formula	system	theory	computed Sr–O(phenol) bond length [angstrom]	shortest Sr–O(aqua) bond length [angstrom]	longest Sr–OH2 bond length [angstrom]
[Sr(C₆H₅O₂)(H₂O)₇]⁺ in aqueous solution	square antiprismatic, singlet, ligand bound by 1 phenolic O, protonated at phenolic O; ligand, in any protonation state: catecholate	B3LYP-D4/C-PCM with no outer waters	2.543	2.616	2.703